DFT results

- SnSi10C (Pm), Al substituting for Si (site 10 of 10), 1 in 40: AM05 calculated gap between filled and empty levels 0.000 eV
- Tl2Cu2HfS4 (010) (C2/m, No. 12), 5.6 Å slab: PET-MAD-S 1.6 (machine-learned potential) surface energy 0.53 J/m2